Computed values

LDA run on cubic NiIr3 in Pm-3m finished: formation energy from the elements = 0.11 eV per atom
MACE-MPA-0 (machine-learned potential) run on cubic Sr2TiSnO6 in Fm-3m finished: formation energy from the elements = -2.82 eV per atom
MACE-MPA-0 (machine-learned potential) run on trigonal Mg6TeSe5 in P31m finished: formation energy from the elements = -1.20 eV per atom
LDA run on monoclinic Hf2SnS6 in C2/m, 2D sheet, 1L (remark: doubtful: it includes the strain energy of another functional's geometry) finished: formation energy from the elements = -1.23 eV per atom
PBEsol run on triclinic TiGeSi2N4O2 in P1 (remark: doubtful: it includes the strain energy of another functional's geometry) finished: formation energy from the elements = -1.41 eV per atom
PET-MAD-S 1.6 (machine-learned potential) run on HfZr2Ti2N5 in I4/mmm finished: formation energy from the elements = -1.93 eV per atom
r2SCAN+D3(BJ) run on rhombohedral Ge13Si in R3m finished: formation energy from the elements = 0.01 eV per atom
rSCAN run on wurtzite AlSb finished: formation energy from the elements = -0.27 eV per atom [measured: AlSb (F-43m): formation enthalpy = -50.2 kJ/mol]
PBEsol run on L12 CuAu3 finished: formation energy from the elements = -0.03 eV per atom [measured: CuAu3 (phase not stated): formation enthalpy = -16.1 kJ/mol (298 K)]
MACE-MPA-0 (machine-learned potential) run on orthorhombic RuIrCo in Imm2 finished: formation energy from the elements = 0.05 eV per atom
PET-OMat-S (machine-learned potential) run on CeCuSb2 in P4/nmm finished: formation energy from the elements = -0.65 eV per atom
PET-MAD-S 1.6 (machine-learned potential) run on orthorhombic Hf2W3Ti3Si8 in Pmm2 (remark: doubtful: it relaxed to a cell whose proportions differ from the given one's by over 8%) finished: formation energy from the elements = -0.28 eV per atom
BLYP+D3 run on monoclinic Si2GeO6 in C2 finished: formation energy from the elements = -2.34 eV per atom
PBE run on monoclinic TiW2SnS8 in C2/m finished: formation energy from the elements = -0.66 eV per atom
r2SCAN run on Pt2GeSi in Pm (remark: doubtful: it includes the strain energy of another functional's geometry) finished: formation energy from the elements = -0.58 eV per atom
PBE run on orthorhombic HfTiMo2Si4 in Pmm2 finished: formation energy from the elements = -0.33 eV per atom